1. amorphous Hf$_{0.88}$Ti$_{0.12}$O$_2$: r2SCAN+rVV10 (remark: a learned potential made the glass; this method failed its lab check; its conductivities tend to be low) Allen-Feldman thermal conductivity at 300 K 0.867 W/(m K), thermal diffusivity at 300 K 0.335 mm²/s
2. amorphous Hf$_{0.65}$La$_{0.19}$Ti$_{0.16}$O$_{1.9}$: r2SCAN+rVV10 (remark: a learned potential made the glass) density 7.99 g/cm³